Computed values

At the DFT-HSE06 level, Fe on Ga's site next to Sc on Ga's site in wurtzite GaN [P63mc] (charge 0, spin 5/2, about C1 symmetry, nucleus: Fe with 4 N at 1.94 to 1.97 Å, part of the defect and with the most spin) (remark: transition-metal guests' couplings missed their lab check; the orbital term is left out, and may be large) shows an isotropic ⁵⁷Fe hyperfine coupling a of -15.3 MHz and an axial ⁵⁷Fe hyperfine coupling b (A∥ = a + 2b) of 0.08 MHz. At the DFT-HSE06 level, a complex of an iron-for-gallium substitution and a beryllium-for-gallium substitution in monoclinic Ga$_2$O$_3$ (charge -1, spin 5/2, on the Ga site with 4 O at a mean 1.84 Å and the Ga site with 6 O at a mean 2.00 Å, about C1 symmetry, nucleus: Fe with 6 O at 1.91 to 2.26 Å, part of the defect and with the most spin) (remark: transition-metal guests' couplings missed their lab check; the orbital term is left out, and may be large) shows an isotropic ⁵⁷Fe hyperfine coupling a of -20.5 MHz and an axial ⁵⁷Fe hyperfine coupling b (A∥ = a + 2b) of 0.11 MHz.